DFT results

amorphous InGaO_x (In/Ga = 2/1), Ga atom (neighbours O at 1.83, 1.86, 1.88, 1.98 and 2.28 Å; nearest metal Ga at 2.88 Å; 2.76 Å from the defect) at interstitial H (charge +1; as a hydroxyl; nearest metals Ga at 2.4 Å, In at 2.6 Å, Ga at 2.7 Å, In at 2.7 Å and Ga at 2.8 Å) / r2SCAN (remark: such values missed their lab check; a learned potential made the glass) / quadrupole coupling C_Q of ⁷¹Ga 21.7 MHz / field-gradient asymmetry η 0.65
amorphous Ga-Zn oxide (Ga:Zn = 1:5), O atom (bonded to 4 Zn; 3.60 Å from the defect) at interstitial H (charge -1; as a hydroxyl; nearest metals Zn at 2.5 Å, Zn at 2.5 Å, Zn at 2.6 Å, Zn at 2.6 Å and Zn at 2.9 Å) / r2SCAN (remark: such values missed their lab check; a learned potential made the glass; it may ionize in a larger cell; metals trap two of the electrons, and in HSE06 such forms are almost never as stable as charge +1; includes a lasting rearrangement of the glass) / quadrupole coupling C_Q of ¹⁷O -2.35 MHz / field-gradient asymmetry η 0.20
α-aluminum oxide, Re dopant on an Al site, spin magnetic moments of 1 and 2 μB in charge states +3 and +2, respectively / r2SCAN (remark: such values missed their lab check) / emission width at 0 K (electron capture at charge +3) 0.71 eV
amorphous 2:3:1 indium-gallium-zinc oxide, O atom (bonded to 1 In and 2 Ga; 3.59 Å from the defect) at interstitial H (charge +1; as a hydroxyl; nearest metals Ga at 2.5 Å, In at 2.6 Å, In at 2.8 Å, In at 2.8 Å and In at 3.1 Å) / LAK on r2SCAN geometries (remark: such values missed their lab check; a learned potential made the glass) / quadrupole coupling C_Q of ¹⁷O 3.51 MHz
a shorted capacitor of tetragonal (P4mm) BaTiO3 (001) on SrO-ended SrRuO3(001) and under Au(001), 17 cation planes thick, ending in TiO2, cubic perovskite SrRuO3 and fcc Au strained to fit the film, abrupt single-domain model, polarized away from the top interface, reached by spontaneous reversal from the opposite polarity / PBEsol on r2SCAN+rVV10 geometries (remark: the same calculation in HSE06 missed its lab check; sensitive to the k-mesh; a band edge is near the Fermi level in r2SCAN+rVV10, so carriers may spill into the film) / electron barrier (interface that the polarization points away from) 0.09 eV / electron barrier (interface that the polarization points toward) 0.00 eV / hole barrier (interface that the polarization points away from) 1.73 eV / hole barrier (interface that the polarization points toward) 1.83 eV
amorphous GaZnO_x (Ga/Zn = 5/1), Zn atom (neighbours O at 1.97, 1.98, 1.99, 2.20 and 2.33 Å; nearest metal Ga at 2.90 Å; 4.15 Å from the defect) at an O vacancy with one H 2.5 Å away (charge 0; as H on metal; the missing O was bonded to 2 Ga and 1 Zn; the metals nearest to the vacant site are Ga at 1.7 Å, Ga at 1.8 Å, Zn at 2.4 Å, Ga at 2.9 Å and Ga at 3.1 Å) / HSE06 on r2SCAN geometries (remark: not checked against measurements; a learned potential made the glass; the isotropic part lacks core polarization; this form is never the stable one in HSE06) / isotropic ⁶⁷Zn hyperfine coupling 8.2 MHz / principal ⁶⁷Zn hyperfine value (smallest in size) 7.5 MHz / principal ⁶⁷Zn hyperfine value (middle in size) 7.7 MHz / principal ⁶⁷Zn hyperfine value (largest in size) 9.3 MHz
amorphous In-Ga-Zn oxide (In:Ga:Zn = 1:4:1), O atom (bonded to 2 Ga and 1 Zn; to 3 Ga without the defect; 2.52 Å from the defect) at interstitial H (charge -1; as a hydroxyl; nearest metals Ga at 2.4 Å, Ga at 2.4 Å, Ga at 2.5 Å, In at 2.6 Å and Ga at 2.8 Å) / r2SCAN (remark: not checked against measurements; a learned potential made the glass; metals trap two of the electrons, and in HSE06 such forms are almost never as stable as charge +1; includes a lasting rearrangement of the glass; without the cell's charged background, about 0.2 eV higher per unit of positive charge; with the core hole its sign may differ) / initial-state O 1s binding-energy shift (relative to its element's mean in the defect-free film) -0.76 eV / initial-state O 1s binding-energy shift (relative to the same atom without the defect) -0.45 eV
monoclinic HfO2(001) slab supported on non-crystalline SiO2, O atom (bonded to 2 Hf at 1.89 to 2.01 Å with an angle of 116°; 2.7 Å from the defect's centre; 0.3 Å into the monoclinic HfO2 from the interface) at interstitial H (charge -1; 0.4 Å into the monoclinic HfO2 from the interface) in a stack / PBEsol ΔSCF on HSE06 geometries (remark: atoms' shifts narrowly missed their lab check; one small model of the interface) / core-level O 1s binding-energy shift (relative to the mean line inside the monoclinic HfO2 without the defect) -1.13 eV / initial-state part of the O 1s shift (relative to the mean line inside the monoclinic HfO2 without the defect) -1.18 eV / final-state (screening) part of the O 1s shift (relative to the mean line inside the monoclinic HfO2 without the defect) 0.05 eV